Calculated properties

antiparallel bilayer of MoGe2N4 in AbBcBbA CbBaBbC stacking, stacking order: bottom → top, anions: uppercase by r2SCAN+rVV10 -> perpendicular distance between facing atomic planes of neighbouring layers 2.959 Å, in-plane rigid-layer mode frequency 10.8 cm-1, rigid-layer breathing mode frequency 27.3 cm-1